Calculated properties

According to r²SCAN, Si diffusion along the Σ7 (321)[-111] symmetric tilt grain boundary in bcc W (remark: this method missed its lab check) has a segregation energy relative to the most stable site in bulk W (negative = favourable) of -1.31 eV.